First-principles data

Q: What does r2SCAN+rVV10 give for Ca3PtN4 (Immm)?
A: The density ρ is 5.97 g/cm3, the formation energy ΔE_cp relative to the most competing phases is 228 meV/atom, the E_coh is 4.59 eV per atom and the density of states at the Fermi level is 0.10 per eV per atom.

Task: estimate the r2SCAN+rVV10, for the best-conducting or the mean polarisation result for Lu4NH4 (P-3m1).
Answer: energy ħω_pl of the lowest plasma resonance (highest-conductivity or mean polarisation) 13.08 eV

Task: estimate the r2SCAN+rVV10 result for Al2SeS4 (I4/m) (remark: without LO-TO splitting).
Answer: maximum zone-center phonon frequency (no LO-TO splitting) 512 1/cm

Task: estimate the r2SCAN+D4 result for Al2ZrTe4Cl2 (P-3m1).
Answer: ΔH_f -1.08 eV per atom

Task: estimate the r2SCAN+rVV10, from the optical spectrum result for NaBa2O (Cmme).
Answer: Drude plasma energy ħω_p 2.41 eV

Q: What does r2SCAN+rVV10 give for schiavinatoite (NbBO4)?
A: The density ρ is 5.26 g/cm3, the formation energy ΔE_cp relative to the most competing phases is -73 meV/atom and the E_coh is 6.94 eV per atom.
In experiments on it, the density is 5.27 g/cm³ (zircon type, X-ray density).

Q: What does r2SCAN+rVV10 give for Ba2ZrTe2S2 (I4/mmm)?
A: The net spin moment is 0.00 μB/atom.

Task: estimate the r2SCAN result for KLaPd4 (F-43m).
Answer: density ρ 8.46 g/cm3, E_coh 4.07 eV per atom and density of states at the Fermi level 0.286 per eV per atom

Task: estimate the r2SCAN result for Cs2SnF4 (Fmm2).
Answer: ΔH_f -2.72 eV per atom

Task: estimate the r2SCAN result for CaPt2Ge2 (I4/mmm).
Answer: width of the photon-energy interval showing hyperbolic behaviour 0.00 eV, metric chroma (C*) 22, L* 75, CIELAB a* -2, yellowness (b*) 22 and lowest principal plasma energy 5.37 eV

Q: What does r2SCAN+rVV10 give for CsAgZnTe2 (P2_1/c)?
A: The ΔH_f is -0.68 eV per atom.

Task: estimate the r2SCAN result for CaTcH8 (I4mm).
Answer: highest zone-centre vibrational wavenumber excluding the longitudinal-optical (LO) shift 1935 1/cm, wavenumber of the softest optical phonon 79 1/cm and frequency of H vibrating in phase with its periodic images 1210 1/cm

Q: What does r2SCAN+rVV10 give for Th2PPo (R-3m)?
A: The cell volume per atom is 29.2 Å³ per atom.

Task: estimate the r2SCAN+rVV10 result for NaPb2BiTe4 (P2/m).
Answer: wavenumber of the softest optical phonon -61 1/cm and max. Gamma-point phonon frequency (incl. LO/TO splitting) 171 1/cm

Task: estimate the r2SCAN result for NbAsS (Immm).
Answer: solar-weighted absorptance of a planar surface 54 %, visible light transmittance of a film 200 nm thick 0.0 %, R(633 nm) 47 %, negative of the ratio of the real to the imaginary part of the permittivity at 633 nm 0.00 and reflectance contrast between polarisations at 633 nm 13 points

Task: estimate the derived from G₀W₀@r2SCAN result for WOBr4 (I4) (start: r²SCAN).
Answer: calculated absolute difference between the G0W0 band gap and 2.3 eV 0.10 eV